Calculated properties

polar orthorhombic (Pca21) HfO2 with N on 3.12% of the anion sites and compensating vacancies on 1.56% of the O sites, (111) film at -2% biaxial strain, Hf32O61N2 cell, lowest unconstrained path found for polarization reversal in 32 formula units by HSE06 on r²SCAN+rVV10 geometries (remark: not checked against measurements) => switching barrier 40.5 meV per formula unit
In2O3(111) (bixbyite, clean surface), C atom (bonded to 3 H and N; 1.5 Å above the adsorbate-free surface's top heavy atom; one of 2 alike) of intact adsorbed Hf(NEtMe)4, surface coverage 0.56 nm⁻² by HSE06 ΔSCF on r²SCAN+rVV10 geometries (remark: not checked against measurements) => core-level C 1s binding-energy shift (relative to C bonded to 3 H and N in gaseous Hf(NEtMe)4, a mean over 4 such atoms) 0.19 eV
bare TiC(100), ordered monolayer of the thiol C4H10S (R-SH → RS* + ½ H2, R = butyl), 5.36 molecules per nm², 1 per cell by rev-vdW-DF2 (remark: this kind of calculation missed its lab check) => monolayer thickness (from the uncoated surface's top atom to the molecules', not counting H) 6.5 Å
bare TiN(100), Cl atom (bonded to Ti of the surface) of reacted SiH3Cl (split into SiH3 (on N and Ti) and Cl (on Ti)), coverage 0.86 per nm² by RPBE ΔSCF on r²SCAN+rVV10 geometries (remark: not checked against measurements; other products may be lower) => core-level Cl 2p3/2 binding-energy shift (relative to Cl bonded to Si in gaseous SiH3Cl, after adding the adsorbate-free surface's work function) -4.88 eV
MoO2Cl2 on Ge(111) whose top Ge atoms each carry one Cl, associative (non-dissociative) adsorption at 0.80 nm⁻² by r²SCAN+rVV10 => net Bader charge on the adsorbate 0.00 e, vacuum level shift on adsorption 0.17 eV
wurtzite gallium nitride (P6_3mc), As–F complex (AsN–FN), total magnetization (μB): 1 for q = +1, 0 for q = 0 by HISS + one-dimensional multiphonon theory with HSE06 coupling (remark: one charge is never the lowest (negative U); near or past the s-wave limit, so it only shows fast capture; such values missed their lab check badly, and real capture can be far faster) => direct multiphonon capture cross-section at 300 K (electron capture at charge +1) 2.7e-13 cm²
Al-doped ZnTe (F-43m, 5.6×10²⁰ cm⁻³, 3.12% of Zn sites substituted), ordered neutral dopants, r2SCAN+rVV10 lattice parameters of the pristine host, spin-orbit coupling neglected by TASK on r²SCAN geometries (remark: not checked against measurements) => number of free electrons per dopant 1
Nb-doped cubic SrTiO3 (Pm-3m) with 3.7% of the Ti sites substituted (6.2×10²⁰ cm⁻³), neutral dopants arranged periodically, fixed undoped r2SCAN cell, without spin-orbit interaction by r²SCAN (remark: the same calculation in HSE06 missed its lab check; forms that distort the whole host were lower) => calculated change in the band gap on doping (between the host-like band edges) 0.052 eV
an intermediate of the gas-phase insertion BCl3 + GeH2 → BCl2GeH2Cl, singlet, with both the old and the new bonds, off the path by ωB97X-D3(BJ) => B-Cl distance (bond that the reaction breaks) 1.94 Å, B-Cl Mayer bond order (bond that the reaction breaks) 0.84, B-Ge distance (bond that the reaction forms) 2.56 Å, B-Ge Mayer bond order (bond that the reaction forms) 0.19, Ge-Cl distance (bond that the reaction forms) 2.38 Å, Ge-Cl Mayer bond order (bond that the reaction forms) 0.56
thermal ALD of RuSi on Ru/Si-terminated CsCl-type RuSi(110) from RuH2(PF3)4, then SiH4, then H2, doses: 10 Pa for 2 s then 100 Pa for 10 s then 100 Pa for 10 s, with 5 s purges by a mean-field microkinetic model on optB88-vdW//rev-vdW-DF2 (worse than guessing on published processes) (remark: this model missed its lab check; growth from the precursor alone may be false; unlimited, CVD-like growth from an endless supply of gas, off the film's composition, with solid SiP favoured; not yet steady) => net Ru growth per cycle (200 °C) 0.87 atoms/nm², net Si growth per cycle (200 °C) 1.3 atoms/nm²
copper interstitial close to the amorphous Al2O3/amorphous InGaZnO4 interface, on the a-InGaZnO4 side, 1.2 Å from interface 1, bonds to O: 4 at charge +3, 3 at charge +1 by HSE06 (remark: one site in one model; the glass itself may hold the carrier; includes rebonding) => vertical level above valence band of amorphous InGaZnO4 (charge +1 to +2) 0.44 eV, relaxation energy after the vertical transition (charge +1 to +2) 1.59 eV, mass-weighted displacement ΔQ between the charge states (+2/+1) 6.9 amu^½ Å
bare anatase TiO2(101), C atom (bonded to H and 2 C, and to Ti of the surface) of intact adsorbed pyrrole, coverage 0.86 per nm² by HSE06 ΔSCF on r²SCAN+rVV10 geometries (remark: not checked against measurements) => core-level C 1s binding-energy shift (relative to C bonded to H and 2 C in gaseous pyrrole) -0.31 eV
gaseous AuCl(CNMe), name: chloro(methyl isocyanide)gold by binary-encounter-Bethe (BEB) theory on G0W0 levels//ωB97X-D3(BJ) (remark: not checked against measurements) => electron-impact ionization rate coefficient (Maxwellian electrons, kT = 2 eV) 5.8e-16 m³/s, electron-impact ionization rate coefficient (Maxwellian electrons, kT = 3 eV) 4.4e-15 m³/s, electron-impact ionization rate coefficient (Maxwellian electrons, kT = 5 eV) 2.6e-14 m³/s, electron-impact ionization rate coefficient (Maxwellian electrons, kT = 10 eV) 1.3e-13 m³/s
a-Al2O3 with OH coverage of 7.2 nm⁻², O atom (bonded to H and C; accepting an H bond from O, donating 2 H bonds to O) of intact adsorbed 2,2,6,6-tetramethyl-3,5-heptanedione (enol), surface coverage 0.45 nm⁻² by HSE06 ΔSCF on r²SCAN+rVV10 geometries (remark: not checked against measurements; one small patch, and a learned potential made the glass; the surface is metastable, as it has a lower form) => core-level O 1s binding-energy shift (relative to O bonded to H and C in gaseous Hthd) 0.62 eV
baddeleyite (zirconia), Ga–Ta complex (GaZr–TaZr), charge 0, atom: Ga with 6 O at 1.92 to 2.22 Å, part of the defect by PBEsol ΔSCF on r²SCAN geometries (remark: such values missed their lab check, which had only other elements) => core-level Ga 2p binding-energy shift (relative to Ga on Zr's site at charge -1) 0.14 eV
a-InGaZnO4 surface at a coverage of 6.9 OH/nm², band of the symmetric Al-C stretch of CH3 bonded to Al (mixed with the rock of CH3 bonded to Al; one mode per cell) at the reacting site after the step O-H* + AlMe3 → O-AlMe2* + CH4, slab model with a cell area of 1.2 nm² by rev-vdW-DF2 (remark: one small patch, and a learned potential made the glass; the product may have lower forms) => mean length of the stretching bonds 1.978 Å